Simulation summary

Ir/Ir(111), single adatom at a B-type step with alternating Ir and Co edge atoms | PBEsol (remark: the same calculation in r2SCAN+rVV10 missed its lab check on metal adatoms; the added element's arrangement is assumed; one such structure, met by chance) | adsorption energy from the free atom, once it has entered or rearranged the surface: -7.907 eV
a single Hf adatom on bare GaN(10-10) | r²SCAN+rVV10 (remark: this method missed its lab check on metal adatoms; a lower site may have been missed; the program warned about an electronic state; one such structure, met by chance) | adsorption energy from the free atom, once it has entered or rearranged the surface: -7.895 eV
C adatom on Zr(0001) | PBEsol (remark: not checked against measurements; one such structure, met by chance) | adsorption energy from the free atom, once it has entered or rearranged the surface: -9.864 eV